When C14 TaCo2(10-10) (space group P63/mmc, no. 194) (8.3 Å thick film) is calculated with r2SCAN+rVV10 (remark: doubtful: it includes the strain energy of another functional's geometry), the surface energy γ is 3.2 J/m^2.

We ran PBE on L21-TiNi2Al(110) (8.3 Å thick film) and found that its surface energy γ is 1.8 J/m^2.

When the (001) surface of rock-salt ScSb (space group Fm-3m) (11.8 Å film) is calculated with PET-MAD-S 1.6 (machine-learned potential), the surface energy γ is 0.6 J/m^2.

When Mn2AlAs(100) (space group P21, no. 4) (14.1 Å thick film) is calculated with PBE, the surface energy γ is 1.4 J/m^2.

When Pd3CuSn4(10-10) (space group P-3m1, no. 164) (10.7 Å thick film) is calculated with PBE, the surface energy γ is 0.8 J/m^2.

When the (10-10) surface of PdTe2 (space group P-3m1) (14.2 Å film) is calculated with PBE, the surface energy γ is 0.4 J/m^2.

We ran PBE on ZrMoN2(11-20) (space group P-6m2, no. 187) (6.0 Å thick film) (remark: doubtful: it includes the strain energy of another functional's geometry) and found that its surface energy γ is 2.0 J/m^2.

When the (100) surface of TaNbAsP (space group Imm2) (10.1 Å film) is calculated with PET-OMAD-S (machine-learned potential), the surface energy γ is 2.5 J/m^2.

Experimentally, Zr (α (hcp), P63/mmc) has a mean surface energy of 1.9 J/m². We ran EAM (force field) on omega-phase zirconium(0001) (14.5 Å thick film) and found that its surface energy γ is 1.7 J/m^2.

We ran PET-MAD-S 1.6 (machine-learned potential) on the (10-10) surface of HfTiC2 (space group R-3m) (3.6 Å film) and found that its surface energy γ is 3.2 J/m^2.

When the (100) surface of Ti2SiGe3 (space group C2) (6.5 Å film) is calculated with rev-vdW-DF2 (remark: doubtful: it includes the strain energy of another functional's geometry), the surface energy γ is 1.6 J/m^2.

We ran PBE on zirconium orthogermanate(100) (space group I-4m2, no. 119) (7.7 Å thick film) and found that its surface energy γ is 0.7 J/m^2.